Computed values

Compound	Symmetry	System	measured	Functional	Remark	Result
Hf2S2SeTe	-	sheet, +2.4% biaxial strain in its plane	-	PBE	-	theoretical band gap 0.25 eV
sodium trifluoromanganate	No. 221	-	-	LDA	not the ground state; doubtful: it includes the strain energy of another functional's geometry	formation energy -2.53 eV per atom
SrPbHf2O6	No. 225	-	-	PBE0	-	theoretical smallest direct gap 5.293 eV
Al6P5As	Cm	on the lattice of Ga6P5As	-	HSE06@PBE	-	theoretical band gap 1.06 eV
SrBiO2F	-	atomically thin sheet	-	PBEsol	-	mean distance to the nearest neighbour 2.256 Å; height between the outermost atoms 9.157 Å; lattice constant a 3.539 Å; mean distance from the O site to its first shell of neighbours 2.404 Å
Sn2SeTe	-	sheet, +3% biaxial strain in its plane	-	PBE	-	electron effective mass 0.12 electron masses
lanthanum zinc titanate	No. 225	-	-	PBEsol	-	formation energy -3.00 eV per atom
BaCaZr2O6	No. 225	-	-	PBEsol	without LO-TO splitting	highest zone-center phonon 839 cm⁻¹
LiFeO2	P63mc	+0.75% biaxial strain in the (0001) plane	-	PBE	not the ground state	strain normal to the (0001) plane -0.196 %
fluorite-type cobalt disilicide	-	-	-	WC	-	density of states within about 0.2 eV of the Fermi level 0.339 states/eV per atom; mean Fermi velocity 7.553 10⁵ m/s
VNbO5	No. 6	+1.6% biaxial strain in the (001) plane, other dimensions held	-	PBEsol	-	mean distance to the nearest neighbour 1.818 Å; shortest distance from Nb to its first shell of neighbours 1.882 Å; longest distance from Nb to its first shell of neighbours 2.134 Å
AuCuSnBi	No. 156	-	-	PBEsol	-	lowest optical phonon at the zone centre (negative if imaginary) 74.23 cm⁻¹
TaTi3Si4	No. 47	+1% uniaxial strain along [001]	-	PBEsol	-	lattice constant a 3.538 Å; lattice constant b 4.297 Å; lattice constant c 7.633 Å; density 6.253 g/cm³; mean distance to the nearest neighbour 2.594 Å; shortest distance from Si to its first shell of neighbours 2.575 Å
InCu3O2	No. 166	+3.6% biaxial strain in the (0001) plane	-	PW91	-	lowest optical phonon at the zone centre (negative if imaginary) 68.22 cm⁻¹
CdZnSeTe	No. 25	-2.4% biaxial strain in the (100) plane, other dimensions held	-	BLYP+D3	-	energy relative to the unstrained cell 12.60 meV/atom; mean in-plane stress, positive in tension -3.020 GPa
Hf2ZrNbO8	P-4m2	-	-	PBEsol	-	volume 10.7 Å³ per atom
Mg2GaAl3O8	No. 8	-1.2% uniaxial strain along [010]	-	PBEsol	-	electron effective mass 0.33 electron masses
Cd2PI	No. 160	-	-	PBE+D3(BJ)	without LO-TO splitting	highest zone-center phonon 297 cm⁻¹
MgSn2ZnTe4	No. 6	at 3 GPa	-	PBEsol	-	volume 29.8 Å³ per atom
Ni4AgCuSn2	No. 123	-0.5% uniaxial strain along [100]	-	PET-OMat-S (machine-learned potential)	-	volume 14.0 Å³ per atom
wurtzite zinc monoselenide	-	+1% biaxial strain in the (0001) plane	unstrained ZnSe (wurtzite, P63mc): band gap 2.8 eV	PBEsol	-	theoretical smallest direct gap 1.258 eV
L12 PtNi3	Pm-3m	on the lattice of PtCu3	-	EAM (force field)	-	bulk modulus 178 GPa
GeSc2Se2Te2	No. 44	-	-	PBEsol	-	formation energy -0.99 eV per atom
Li2Fe3TaO8	C2/m	-	-	r2SCAN	-	largest spin moment on one atom 4.110 μB
GaAl2BN4	No. 6	-	-	PET-OMat-S (machine-learned potential)	-	volume 9.7 Å³ per atom
Li6S2HI	No. 5	-	-	PBEsol	-	theoretical smallest direct gap 3.644 eV
Ti2V2Si3Ge	No. 6	+2.4% uniaxial strain along [100]	-	PBE	-	volume 14.6 Å³ per atom
AgCuSn8	C222	-	-	r2SCAN	-	volume 24.8 Å³ per atom
gallium mononitride	No. 194	at 10 GPa	GaN (wurtzite, P63mc) at ambient pressure: bulk modulus 210 GPa (300 K, adiabatic, from the measured elastic constants)	PBEsol	-	bulk modulus 221 GPa
Ge3C	No. 156	-	-	PBE	-	volume 17.8 Å³ per atom
MnPS3	C2/m	-	-	rev-vdW-DF2	-	formation energy -0.43 eV per atom
AlSb	F-43m	+1% uniaxial strain along [111]	unstrained AlSb (F-43m): band gap 1.65 eV (300 K)	GW (G0W0 from PBE)	doubtful: the k-points may have missed a band edge, or a crossing of bands	theoretical band gap 1.68 eV